Computed values

Pb3S2Se (P-3m1), (11-20) surface, 8.4 Å film
functional: LAK
ionization energy: 4.79 eV